## InGaZnO4 in the amorphous phase, Zn atom (bonded to 4 O; 3.47 Å from the defect) at an O vacancy (charge 0; the missing O was bonded to 2 Ga and 2 Zn; nearest metals Ga at 1.4 Å, Zn at 1.6 Å, Zn at 2.3 Å, Ga at 2.4 Å and Zn at 3.5 Å)
DFT-r2SCAN results
remark: such values missed their lab check; a learned potential made the glass
⁶⁷Zn quadrupolar coupling constant C_Q: -17.9 MHz
electric field gradient asymmetry parameter: 0.69